Simulation summary

Within rev-vdW-DF2, the (110) surface of RuPtZnAl (F-43m) (17.0 Å film) is found to have a work function of 5.11 eV.
Within r²SCAN, Nb substituting for Ti (site 2 of 2) in Ti2Fe2Rh2GaAl (P-4m2) (1 in 8) is found to have an a of 4.202 angstrom, a lattice parameter c of 5.941 angstrom, an average distance from the dopant site to its 8 nearest neighbors of 2.579 angstrom and a relative change in mean atomic volume of 0.855 %.